compound	method	remark	index of refraction (n) for 633 nm light
a-BSiLaON (19 at.% B, 10.8 at.% Si, 8.9 at.% La, 57 at.% O and 4.3 at.% N)	r2SCAN with HSE06's shift	a learned potential made the glass	1.703
a-IGZO (Zn:Ga:In = 52:36:12)	r2SCAN with HSE06's shift	a learned potential made the glass	1.998
amorphous indium tin aluminum oxide (Sn/(In+Sn+Al) = 0.29, Al/(In+Sn+Al) = 0.21)	r2SCAN with HSE06's shift	a learned potential made the glass	2.019
a-ITZO (In:Zn:Sn = 51:29:20)	r2SCAN with HSE06's shift	a learned potential made the glass	2.113
amorphous In49Sn34Si12Hf5 oxide	r2SCAN with HSE06's shift	a learned potential made the glass	2.002
amorphous indium hafnium oxide (In$_{0.89}$Hf$_{0.11}$O$_{1.555}$)	r2SCAN with HSE06's shift	a learned potential made the glass	2.113
amorphous zinc tin gallium oxide (Sn/(Zn+Sn+Ga) = 0.31, Ga/(Zn+Sn+Ga) = 0.3)	r2SCAN with HSE06's shift	a learned potential made the glass	2.008
amorphous B55N23H22 at 2.413 g/cm³	r2SCAN with HSE06's shift	a learned potential made the glass; this method failed a lab check: refractive index	2.658
amorphous Zn75W13In12 oxide	r2SCAN with HSE06's shift	a learned potential made the glass	2.070
amorphous In91Sn9 oxide	r2SCAN with HSE06's shift	a learned potential made the glass	2.158
a-BSiLaON (21.5 at.% B, 11.7 at.% Si, 7.3 at.% La, 45.2 at.% O and 14.3 at.% N)	r2SCAN with HSE06's shift	a learned potential made the glass	1.760
amorphous Sn45In32Ga23 oxide	r2SCAN with HSE06's shift	a learned potential made the glass	2.061